When barium platinum ruthenium oxide (Ba2Pt3RuO12) (R-3m) is calculated with r²SCAN (remark: has imaginary modes; without LO-TO splitting), the highest Γ-point phonon frequency is 832 1/cm.